Calculated properties

As4 Ga4 Sr1 [P-3m1, trigonal], temperature: 300, grain: 50
functional: Boltzmann equation in PET-MAD, on a structure that the potential relaxed and DFT didn't
mean lattice thermal conductivity in grains of 50 nm at 300 K by the Boltzmann equation in a learned potential: 5.24 W/(m K)